Task: estimate the r2SCAN+SOC result for CMoV(11-20) surface (space group No. 156) (t<sub>film</sub> = 4.4 Å).
Answer: workfunction 3.91 eV

Task: estimate the r2SCAN+SOC result for the (010) surface of La6PtSe5 (space group C2/m) (12.8 Å film).
Answer: workfunction 2.50 eV

Q: What does DFT-PBEsol give for Ga<sub>3</sub>V<sub>5</sub>(100) surface (space group No. 119) (t<sub>film</sub> = 7.3 Å)?
A: The workfunction is 4.49 eV.

Q: What does DFT-PBEsol give for Rh<sub>4</sub>TiZr<sub>3</sub>(110) surface (space group No. 123) (t<sub>film</sub> = 8.8 Å)?
A: The workfunction is 4.01 eV.

Q: What does DFT-PBEsol give for orthorhombic Cu<sub>3</sub>Ge(001) surface (t<sub>film</sub> = 9.0 Å)?
A: The workfunction is 4.63 eV.
In the lab, Cu3Ge (ε1 (orthorhombic), Pmmn) shows a work function of 4.47 eV (film, epitaxial on c-plane sapphire, twinned, average over surface, KPFM).

Task: estimate the r2SCAN+rVV10 result for Fe<sub>4</sub>NiPd<sub>4</sub>(001) surface (space group No. 139) (t<sub>film</sub> = 3.6 Å).
Answer: workfunction 4.54 eV

Q: What does vdW-DF2 give for a (100) film of Hf2IrSi2 (about 8 Å thick (on the ordered crystal's own axes), with Co for the outermost Ir) (remark: doubtful)?
A: The workfunction is 4.48 eV.

Task: estimate the DFT-r2SCAN result for Hf<sub>4</sub>InSn(101) surface (space group No. 124) (t<sub>film</sub> = 6.5 Å).
Answer: workfunction 3.81 eV